Simulation summary

DFT-HSE06 gives Cu replacing Ti (Cu_Ti) in tetragonal SrTiO3 (charge -1, spin 1, about C1 symmetry, nucleus: Sr with 12 O at 2.67 to 2.87 Å, 3.34 Å from the atom with the most spin, mean of 6 alike) (remark: some of the distortion may be the host's own; the isotropic part lacks core polarization) a smallest-magnitude principal value of the ⁸⁷Sr hyperfine tensor of 0.40 MHz, a ⁸⁷Sr A-tensor principal component (second largest in magnitude) of 0.53 MHz and a largest-magnitude principal value of the ⁸⁷Sr hyperfine tensor of 0.53 MHz.

DFT-HSE06 predicts that N replacing Si (N_Si) in zinc-blende Si0.5Ge0.5 (an ordered alloy, charge 0, spin 1/2, about Td symmetry, nucleus: Ge with 4 Si at 2.40 to 2.43 Å, 4.1 Å from the atom with the most spin, mean of 12 alike) (remark: the isotropic part lacks core polarization) has an isotropic ⁷³Ge hyperfine constant of -9.57 MHz and an anisotropic ⁷³Ge hyperfine coupling constant b (A∥ = a + 2b) of -0.48 MHz.

DFT-r2SCAN gives an O atom (bonded to 1 Ga and 3 Zn; to 1 Ga and 2 Zn without the defect; 2.94 Å from the defect) at an O vacancy holding two H (charge +2; as one H on metal and a hydroxyl; the missing O was bonded to 1 Ga and 3 Zn; nearest metals Ga at 1.7 Å, Zn at 2.0 Å, Zn at 2.1 Å, Zn at 2.4 Å and Ga at 3.3 Å) in amorphous In-Ga-Zn oxide (In:Ga:Zn = 1:3:6) (remark: such values missed their lab check; a learned potential made the glass; includes a lasting rearrangement of the glass) a ¹⁷O quadrupolar coupling constant C_Q of -3.29 MHz and a quadrupole asymmetry parameter η of 0.86.

ωB97M-V//r2SCAN+rVV10 predicts that a full inhibitor layer of pyridine (bound by pyridine → pyridine*) on amorphous HfO2 with 6.7 OH per nm² (1.19 nm² cell, 1.7 molecules per nm²) (remark: r2SCAN+rVV10 missed its lab check on layers' densities and losses; one more molecule would fit; one patch of a glass that a learned potential made; this layer may not form) has a mean ΔEr per molecule of -1.20 eV and a reaction energy for re-adsorption of the most weakly bound molecule of -0.92 eV.

rev-vdW-DF2 predicts that an ordered monolayer of the thiol C8H18S (R-SH → RS* + ½ H2, R = octyl) on bare Ta(110) (4.35 molecules per nm², 1 per cell) (remark: this kind of calculation missed its lab check; such tilts were far too large) has an inclination of the molecular tails to the surface normal of 38 deg.

HISS gives interstitial O in amorphous In-Ga-Zn-O with an In:Ga:Zn atomic ratio of 1:3:2 (at a site where it rests at charge 0 as a peroxide ion, with O bonded to Zn at 1.98 Å, Zn at 2.07 Å, and O bonded to Ga at 1.85 Å, Ga at 2.13 Å) (remark: a learned potential made the glass; not checked against measurements, and a related check on crystals missed; a single hole may be bound too weakly; one site in one model; includes a lasting rearrangement of the glass) an E_CBM - E(-/0) of 1.19 eV, an E_CBM - E(2-/-) of 1.96 eV, an E(-/0) - E_VBM of 2.68 eV and an E(2-/-) - E_VBM of 1.91 eV.

transition-state theory on r2SCAN+rVV10 predicts that the reaction [C5H8O2]H* + RuO4 → [C5H8O2]ORuO2(OH)* at a full inhibitor layer of pivalic acid (bound by tBuCOOH + OH* → C5H9O2* + H2O; 2.8 per nm²), less one molecule per cell, on amorphous SiO2 surface bearing 4.1 OH groups per nm² (1.45 nm² periodic slab, gas held at 10 Pa) (remark: not checked against measurements; one patch of a glass that a learned potential made; the slab has a lower form; with estimated vibrations) has an Arrhenius activation energy of the reaction from the adsorbed state at 250 °C of 1.26 eV, a log10 of the frequency factor for reaction of the adsorbed molecule in s⁻¹ at 250 °C of 12.1, a log10 k_fwd (k_fwd in s⁻¹, adsorbed reactant) at 250 °C of 0.0, a common logarithm of the rate coefficient for the reverse process (per second) at 250 °C of -7.4 and a log10 of the reaction probability per impingement at T = 250 °C of -11.1.

transition-state theory on rev-vdW-DF2//r2SCAN+rVV10 predicts that the reaction MoO2Cl2 → MoOCl2* + O* at a full inhibitor layer of pyridine (bound by pyridine → C5H4N* + ½ H2; 4.7 per nm²) on clean (110) facet of W (1.48 nm² periodic slab, gas held at 10 Pa) (remark: not checked against measurements; from a constrained structure, not a true saddle; the adsorbed precursor is ionized, so this holds only at about one per cell; the inhibitors move aside, over an unknown barrier; the rate leaves out the wait in a deeper state, so may be far too fast; the top may be a constrained point on the way into the layer; with estimated vibrations) has an Arrhenius activation energy of the reaction from the adsorbed state at 400 °C of 0.61 eV, a log10 k_fwd (k_fwd in s⁻¹, adsorbed reactant) at 400 °C of 7.5 and a log10 of the gross forward rate per site in s⁻¹ at 400 °C, not corrected for the reverse reaction of 0.3.

DFT-HSE06 predicts that normal In-O bond near the interface of a-Al2O3 on a-In3GaZn2O8 (1.7 Å into the amorphous In3GaZn2O8 from interface 1, total charge 0, reaction: among the atoms of In-O + HF, a step that breaks In-O, Zn-O, O-Al and O-H and forms Ga-F, In-O, In-O and O-H) (remark: one path at one site in one model; not checked against measurements) has a ΔE_rxn of -0.88 eV.

DFT-PBEsol gives ZrO2 (polar orthorhombic Pca2₁) doped with Gd on 6.25% of the cation sublattice and charge-balanced by vacancies on 1.56% of O sites (Zr30Gd2O63 SQS (one configuration), (111) film, in-plane strain -1% biaxial, single domain, long axis labelled 1, polarization axis labelled 3 with its sense taken from the fluorite parent) (remark: not checked against measurements) an elastic stiffness C11 of 356 GPa, an elastic stiffness C22 of 373 GPa, an elastic stiffness C33 of 378 GPa, an elastic stiffness C23 of 137 GPa, an elastic stiffness C13 of 128 GPa and an elastic stiffness C12 of 158 GPa.

RPBE//rev-vdW-DF2 gives CH3N adsorbed on Ru(10-11) (remark: the same calculation in rev-vdW-DF2 missed its lab check) a ΔE_form with CH4, NH3 and H2 gases as the energy reference of 0.49 eV.

RPBE on PBEsol geometries predicts that Zn on Rh's site at the 1/2⟨110⟩ 60° dislocation in Rh [Fm-3m] (Burgers vector 1/2⟨110⟩, line along ⟨110⟩, glide plane (111), one defect per 8.0 Å of line) (remark: the same calculation in r2SCAN missed its lab check in other metals) has a binding energy to the dislocation (positive = attractive) of 0.24 eV.